| compound | case | functional | nearest-neighbour distance d<sub>NN</sub> of As (neighbour: S), charge +1 [angstrom] | nearest-neighbour distance d<sub>NN</sub> of As (neighbour: S), charge -1 [angstrom] |
|---|---|---|---|---|
| CdI2-type HfS<sub>2</sub> | point defect As<sub>i</sub> | r2SCAN+rVV10 | 2.65 | 2.22 |